crystal & symmetry & system & theory & result & measured \\
\hline
boron monoselenide (BSe) & R$\bar{3}$m & (0001)-plane biaxial strain: +0.8% & r²SCAN+D3(BJ) & lattice constant a 3.278 Å; lattice constant c 21.14 Å; density 4.547 g/cm³; mean distance to the nearest neighbour 1.890 Å; shortest distance from B to its first shell of neighbours 1.679 Å; longest distance from B to its first shell of neighbours 1.679 Å & - \\
Co1 Mn2 Zn1 & P4mm & (100)-plane biaxial strain: +0.75% & r²SCAN & net moment 2.2 μB per atom & - \\
Bi1 In2 N6 Sc3 & P3m1 & - & GGA-PBEsol & energy of formation -0.8 eV per atom & - \\
alpha-arsenic(III) telluride & - & (001)-plane biaxial strain: +2% & HSE06+D3 & computed band gap 0.7 eV & unstrained As2Te3 (monoclinic, C2/m): band gap = 1.0 eV (0 K) \\